First-principles data

formula; symmetry; functional; first-neighbor distance r(H–O) [Å]; first-neighbor distance r(H–C) [Å]; first-neighbor distance r(C–O) [Å]; first-neighbor distance r(P–O) [Å]; first-neighbor distance r(K–O) [Å]
C3H6KO7P; P2_12_12_1, orthorhombic; r2SCAN+rVV10; 0.99; 1.09; 1.22; 1.49; 2.66